r2SCAN run on ScIn2GaO6 (Cm), neutral O vacancy (next to 3 In and 2 Sc), 30-atom cell, from the pure elements finished: formation energy = 4.87 eV
HSE06 run on La2Au4InGa3 (#115), neutral native La interstitial, vs. pure elements, 30 atoms/cell (remark: doubtful: it includes the strain energy of another functional's geometry) finished: formation energy = 2.25 eV